Simulation summary

| Compound | Space group | Method | Remark | ΔE$_f$ [eV/atom] | expt. |
|---|---|---|---|---|---|
| SiO2 | P6222 | r2SCAN | doubtful: it includes the strain energy of another functional's geometry | -3.05 | SiO2 (phase not stated): formation enthalpy = -911 kJ/mol (298 K, crystalline) |
| GaAl$_2$BBi$_4$ | P3m1 | PBE | - | 0.35 | - |
| Zn2Ta2O7 | C2/m | vdW-DF2 | - | -2.73 | - |
| Pb2ZrSnO6 | I4mm | PBEsol | - | -2.04 | - |
| K$_2$NaNb$_3$O$_9$ | P3m1 | PBEsol | - | -2.66 | - |
| Mg2Zn3O5 | I-4m2 | PBEsol | - | -1.96 | - |
| GePbCSn | P3m1 | LDA | - | 0.85 | - |
| Zn$_2$Fe$_2$Ta$_2$O$_9$ | C2 | PBE+U | - | -2.44 | - |
| InB2N2P | Amm2 | r2SCAN+rVV10 | - | -0.06 | - |
| GeScSbS4 | R3m | PBE | doubtful: it includes the strain energy of another functional's geometry | -0.77 | - |
| cubic BaSnO3 | Pm-3m | TPSS | doubtful: it includes the strain energy of another functional's geometry | -2.35 | - |
| In$_4$As$_3$N | P$\bar{4}$3m | rVV10 | - | -0.02 | - |